First-principles data

Compound  Symmetry  Theory  Electron affinity by DD-RSH-CAM [eV]  Ionisation energy by DD-RSH-CAM at the most stable face [eV]
cubic ordered ZnSe₀.₇₅S₀.₂₅ (110) surface  P4̄3m, no. 215  DD-RSH-CAM, as a correction to r2SCAN  3.62  6.75
tetragonal CsKLi₄Se₂S (001) surface  P4/nmm, no. 129  DD-RSH-CAM, as a correction to r2SCAN  -1.07  2.65